First-principles data

compound & method & remark & result \\
\hline
In₀.₂₅Al₀.₅₆₂₅Ga₀.₁₈₇₅P–In₀.₁₂₅Al₀.₈₇₅As₀.₉₃₇₅P₀.₀₆₂₅ heterointerface grown on In₀.₂₅Ga₀.₇₅P(001) & HSE06 + SOC & - & conduction band offset of the second layer with respect to the first layer -0.0362 eV; valence band offset of the first layer with respect to the second layer -0.433 eV; calculated bandgap of the first layer 2.19 eV; calculated bandgap of the second layer 1.72 eV \\
Hg0.0625Zn0.1875Mg0.75Se/CdS on InP(001) & HSE06 + SOC & - & conduction band offset of the second layer with respect to the first layer -0.789 eV; valence band offset of the first layer with respect to the second layer 0.0982 eV; calculated bandgap of the first layer 2.78 eV; calculated bandgap of the second layer 2.09 eV \\
In₀.₁₂₅Ga₀.₈₇₅N–Al₀.₉₃₇₅Ga₀.₀₆₂₅N heterointerface grown on GaN(0001) & HSE06 + SOC & - & conduction band offset of the second layer with respect to the first layer 1.58 eV; calculated bandgap of the first layer 2.75 eV; calculated bandgap of the second layer 4.93 eV \\
β-Al₁.₅Ga₀.₅O₃–β-AlGaO₃ heterointerface grown on β-Al₁.₅Ga₀.₅O₃(001) & a dielectric-dependent hybrid + SOC & - & conduction band offset of the second layer with respect to the first layer -0.403 eV; calculated bandgap of the first layer 7.04 eV; calculated bandgap of the second layer 6.47 eV \\
In₀.₀₆₂₅Al₀.₅Ga₀.₄₃₇₅As–InP heterointerface grown on InP(001) & HSE06 + SOC & - & conduction band offset of the second layer with respect to the first layer -0.354 eV; valence band offset of the first layer with respect to the second layer 0.343 eV; calculated bandgap of the first layer 1.40 eV; calculated bandgap of the second layer 1.38 eV \\
AlAs–Al₀.₂₅Ga₀.₇₅As heterointerface grown on GaAs(001) & HSE06 + SOC & - & conduction band offset of the second layer with respect to the first layer 0.0933 eV; valence band offset of the first layer with respect to the second layer -0.441 eV; calculated bandgap of the first layer 1.97 eV; calculated bandgap of the second layer 1.62 eV \\
SrSn₀.₂₅Ti₀.₇₅O₃–LaAlO₃ heterointerface grown on La₀.₅Y₀.₅Al₀.₅Sc₀.₅O₃(001) & a dielectric-dependent hybrid + SOC & this method failed a lab check: barrier for electrons & conduction band offset of the second layer with respect to the first layer 1.69 eV \\
Al₀.₂₅Ga₀.₇₅As₀.₆₈₇₅P₀.₃₁₂₅–GaAs₀.₁₂₅P₀.₈₇₅ heterointerface grown on GaAs(001) & HSE06 + SOC & - & conduction band offset of the second layer with respect to the first layer -0.241 eV; valence band offset of the first layer with respect to the second layer -7.93e-05 eV; calculated bandgap of the first layer 1.86 eV; calculated bandgap of the second layer 1.61 eV \\